Simulation summary

AsLa5Ni2 [P212121, orthorhombic] by DFT (r2SCAN) → average volume per atom 27.4 Å^3/atom
CoMnFeCrN4 [Pmma] by DFT (r2SCAN) → net magnetic moment μ 0.79 μB/atom